quartz (O2Si) (P3_221, No. 154), N_O defect, charge 0, spin 1/2, about C1 symmetry, nucleus: O with 2 Si at 1.61 Å, 2.69 Å from the atom with the most spin, the lower in isotropic coupling's size of 2 such by r2SCAN on HSE06 geometries (remark: in a test radical the isotropic part was over 25% off the all-electron value) → isotropic part of the ¹⁷O hyperfine tensor -2.37 MHz, ¹⁷O axial hyperfine parameter b with A∥ = a + 2b -1.32 MHz
zircon-type HfO4Si, (V_Si–V_O) defect complex, charge -3, spin 1/2, about Cs symmetry, nucleus: O with 2 Hf at 1.92 to 1.98 Å, 4.51 Å from the atom with the most spin by r2SCAN on HSE06 geometries (remark: in a test radical the isotropic part was over 25% off the all-electron value) → isotropic part of the ¹⁷O hyperfine tensor -7.63 MHz, ¹⁷O axial hyperfine parameter b with A∥ = a + 2b -2.90 MHz